Computed values

Q: What does PBE give for a sheet of NbS2?
A: The lowest Γ-point phonon frequency excluding acoustic modes (imaginary reported as negative) is 211.0 cm⁻¹.

Task: estimate the PET-MAD-S 1.6 (machine-learned potential) result for VAl5 [R-3c].
Answer: G_Hill 70.76 GPa, aggregate Young's modulus Y (VRH) 173.5 GPa, stiffness matrix element C11 173.1 GPa, stiffness matrix element C12 62.12 GPa, stiffness matrix element C13 60.98 GPa and stiffness matrix element C33 247.1 GPa

Task: estimate the PBE result for a 2D form of InBiSe₃ (in-plane uniaxial ε = +3.6%, ⊥ shortest lattice translation, other dimensions kept constant).
Answer: IP 5.87 eV

Q: What does r2SCAN give for VCaAsO₆ [Cm, no. 8] (remark: doubtful)?
A: The conduction-band effective mass is 4.61 m0.